We ran HSE06 hybrid DFT on hexagonal Ag1 Ga1 Hf1 in P-6m2, no. 187 (lattice fixed to that of HfPdGa) and found that its computed E$_g$ is 0.0 eV.